Computed values

WC gives BaSrAlNbO6 in F-43m (remark: doubtful: it includes the strain energy of another functional's geometry) an energy of mixing from Sr2AlNbO6 and Ba2AlNbO6 in the Fm-3m structure of 7.05 meV/atom.